Simulation summary

| crystal | symmetry | theory | work function [eV] |
|---|---|---|---|
| Nb5W4 (107) surface | No. 139 | r2SCAN | 4.42 |